DFT results

| Compound | Space group | System | measured | Method | Remark | Result |
|---|---|---|---|---|---|---|
| Ho₂Al₃Si₂ | C2/m | - | - | r²SCAN | - | shear modulus 74 GPa; Young's modulus 176 GPa |
| m-ZrO₂ | - | - | - | the Bethe-Salpeter equation (on r2SCAN's bands) | - | binding energy of the lowest singlet exciton by the Bethe-Salpeter equation 0.562 eV; height of the first bright exciton above the lowest singlet 0.000 meV; separation of the lowest singlet from the first that isn't dark 0.000 meV; total oscillator strength of the first bright exciton 1.08 per nm³; best-polarised oscillator strength of the first bright exciton 3.2 per nm³; height of the lowest singlet exciton above the lowest triplet 44.0 meV |
| PaAs | Fm-3m | - | - | r2SCAN+rVV10 | - | shear modulus 64 GPa; Young's modulus 165 GPa |
| Fe₂Co₃ | I4/mmm | - | - | r²SCAN | - | largest atomic moment 3.03 μB; magnetisation 2.34 T; size of the spin polarisation at Fermi level 38 %; lead of parallel spins over the best other order 137 meV per magnetic atom |
| NpNiIr | Imma | - | - | r²SCAN | the magnetic order is undecided | net moment 1.18 μB/atom |
| Re₂C | P6₃/mmc | - | - | r²SCAN | - | surface energy of the lowest termination of the easiest face at the C-rich limit 3.55 J/m²; work function of the lowest termination of the easiest face at the C-rich limit 4.84 eV |
| Ti₄InN₂ | Cmcm | neutral vacancy on the nitrogen sublattice | - | r²SCAN | - | change of the net moment by a vacancy 0.00 μB |
| Zr4ZnC2 | Cmcm | - | - | r²SCAN | - | net moment 0.00 μB/atom |
| thiospinel CuIr2S4 | Fd-3m | - | - | r²SCAN | - | net moment 0.00 μB/atom |
| Pd₈Au₃(112) surface | C2/m | - | - | RPBE | - | adsorption energy of H by RPBE -0.50 eV; adsorption energy of S by RPBE -1.357 eV; adsorption energy of H less that of S by RPBE 0.86 eV |
| HfN | P6₃/mmc | - | HfN (cubic, Fm-3m): formation enthalpy = -373.6 kJ/mol, or -1.936 eV/atom (298 K) | r²SCAN | - | energy of formation -1.95 eV/atom |
| NdSbO₄ | C2/c | - | - | HSE | - | density 6.86 g/cm³; energy above competing phases 40 meV/atom |
| LiCo₅Al₆ | Cmmm | - | - | r²SCAN | - | volume 11.7 Å³/atom |
| Cd₂Zn₂TeSe₃ | C2 | - | - | an optimally tuned hybrid (PBE-based) | - | tuned share of exact exchange at short range 33.5 %; spread of the Wannier function that it's tuned on 2.96 Å² |
| Ba₂PtCu | P6₃/mmc | - | - | vdW-DF-cx | - | energy of formation -0.43 eV/atom |
| Ba₄BiAsO(103) surface | I4mm | - | - | r2SCAN+rVV10 | may be polar | surface energy 0.73 J/m2 |